First-principles data

lithium zirconate (113̄) surface in C2/c
functional: r2SCAN+rVV10
surface formation energy: 1.18 J/m^2

ZnAgB₄C₁₆N₁₆ (112) surface in C2/m
functional: r2SCAN+rVV10
surface formation energy: 0.22 J/m^2

PtTe₇Se₃₂ (011) surface in P1
functional: r2SCAN+rVV10
remark: perhaps lowered by a distortion
surface formation energy: 0.24 J/m^2

Sc₄SeS₂ (130) surface in Cmcm
functional: r2SCAN+rVV10
surface formation energy: 0.98 J/m^2

TaSi15B8P8 in C2, (021) surface
functional: r²SCAN
surface formation energy: 1.55 J/m^2

BiBa₃As₄ (011) surface in Immm
functional: r2SCAN+rVV10
surface formation energy: 0.54 J/m^2

In₂Ba₃O₆ (100) surface in I4/mmm
functional: r²SCAN
surface formation energy: 0.82 J/m^2

indium gallium zinc oxide (001) surface in P2₁/m
functional: r²SCAN
surface formation energy: 0.48 J/m^2

Sn₃CoAg₈Te₄S₈ (100) surface in Fmm2
functional: r2SCAN+rVV10
surface formation energy: 0.47 J/m^2

NiCu₂TeO₆ (101) surface in Ibca
functional: r2SCAN+U
surface formation energy: 1.18 J/m^2

ordered Mg₀.₁₂₅Zn₀.₈₇₅TeO₄ (101̄) surface in C2
functional: r²SCAN
surface formation energy: 1.75 J/m^2

PrKTe₂ (101̄1) surface in R3̄m
functional: r2SCAN+rVV10
surface formation energy: 0.55 J/m^2

Al₂Nb₃HfC₂ (101̄0) surface in P3m1
functional: r²SCAN
surface formation energy: 2.11 J/m^2

Ni₂Hf (110) surface in I4/mmm, no spin
functional: r²SCAN
surface formation energy: 1.79 J/m^2

Ca3Au2Bi2 in Immm, (110) surface
functional: r²SCAN
surface formation energy: 0.44 J/m^2

Pd₂PuSi₂ (112) surface in I4/mmm
functional: r²SCAN
surface formation energy: 1.38 J/m^2

LiGe₃SbTe₅ (112̄0) surface in R3m
functional: r²SCAN
surface formation energy: 0.33 J/m^2

TiCaTeO₆ (0001) surface in P312
functional: r²SCAN
surface formation energy: 0.90 J/m^2

MgAuGa in P-62m, (11-21) surface
functional: r2SCAN+rVV10
surface formation energy: 1.05 J/m^2

Cr₁₂MnBa₁₇S₃₆ (101̄) surface in P1
functional: r²SCAN
remark: may be polar
surface formation energy: 0.66 J/m^2

CdZnGe2Sb4 in I-4, (101) surface
functional: r²SCAN
surface formation energy: 0.54 J/m^2

Sb₂SiTe₄ (0001) surface in R3m
functional: r2SCAN+rVV10
surface formation energy: 0.16 J/m^2

OsTi₅Mg₄O₁₆ (001) surface in P1
functional: r²SCAN
surface formation energy: 0.95 J/m^2

AuSc₂ (012) surface in Pnma
functional: r²SCAN
surface formation energy: 1.55 J/m^2

V6O11 in P-1, (001) surface
functional: r2SCAN+rVV10
surface formation energy: 1.34 J/m^2

C₆O₃N₆ (101̄) surface in P2₁
functional: r2SCAN+rVV10
surface formation energy: 0.15 J/m^2

Nd₃NSe₃ (100) surface in Pnma
functional: r2SCAN+rVV10
surface formation energy: 0.52 J/m^2

Ni₂₁U₂B₆ (100) surface in Fm3̄m, no spin
functional: RPBE
surface formation energy: 2.00 J/m^2

HgPbAg₂Se₂S₂ (101̄) surface in C2
functional: r2SCAN+rVV10
surface formation energy: 0.43 J/m^2

NbSi15B8P8 in C2, (110) surface
functional: r²SCAN
remark: may be polar
surface formation energy: 1.64 J/m^2

Pd₆Sc₅Ca (001) surface in P4/mmm
functional: r²SCAN
surface formation energy: 0.98 J/m^2

ZnPt₇S₈O₃₂ (001) surface in P1̄
functional: r²SCAN
surface formation energy: 0.68 J/m^2